1. ZB gallium arsenide, complex of a B atom occupying a Ga lattice site and an As monovacancy, charge 0, spin 1/2, about Cs symmetry, nucleus: As with 4 Ga at 2.45 to 2.46 Å, 5.87 Å from the atom with the most spin, mean of 2 alike: DD-PBE0 on HSE06 geometries (remark: this charge is never the stable one; the isotropic part lacks core polarization) isotropic hyperfine coupling to arsenic-75 88.3 MHz, b(⁷⁵As) (anisotropic hf term, A∥ = a + 2b) 5.96 MHz